1. BeGaAlSe4 in I-4: B3LYP+SOC incompressibility 47 GPa